When Zn4CdMg3O8 (P3m1) is calculated with DFT-PBEsol, the ΔHf is -1.88 eV atom⁻¹. We ran DFT-PBEsol on the (11-20) InCuO2 surface (P3m1) (5.1 Å thick film) and found that its surface energy σ is 0.75 J/m². When Cl-site Se (Se_Cl) in a sheet of AlCl3 (with 16.7% selenium and +1% equibiaxial strain in the sheet plane) is calculated with HSE06@PBE (remark: doubtful), the electron affinity χ is 5.77 eV. We ran HSE06+D4 on a neutral vacant Cl site (Va_Cl) in a sheet of InLuAsCl (36-atom simulation cell) (remark: doubtful) and found that its electron affinity χ is 2.97 eV. We ran DFT-PBEsol on a neutral vacant C site (Va_C) (site 2 of 3) in moissanite-6H (SiC) (C-rich limit, 48-atom supercell) and found that its formation energy is 3.98 eV. We ran DFT-PBEsol on the (100) CuZrSiAs surface (P4/nmm) (3.6 Å thick film) and found that its near-Fermi-level density of states (DOS, window half-width ≈ 0.2 eV) is 0.656 states/eV per atom. When MgBaLi2As2O8 (P-3) is calculated with MACE-MPA-0 (machine-learned potential), the bulk modulus B0 is 82 GPa. We ran optB86b-vdW on AlGaNSb (P2221) and found that its ΔHf is -0.15 eV atom⁻¹. We ran DFT-PBEsol on a neutral H interstitial in HfZrCN (R3m) (28-atom cell, from the pure elements) and found that its formation energy is 1.17 eV. We ran DFT-PBEsol on the (010) RuZrSi2 surface (Pmc21) (14.1 Å thick film) and found that its surface energy σ is 2.70 J/m². When MgCd2ZnTe2Se2 (P1) is calculated with DFT-PBE, the ΔHf is -0.67 eV atom⁻¹. When a neutral vacant Mo site (Va_Mo) (site 2 of 2) in MoN (P63/mmc) (N-rich limit, 32-atom supercell) is calculated with DFT (LDA) (remark: doubtful: it includes the strain energy of another functional's geometry), the formation energy is -1.42 eV.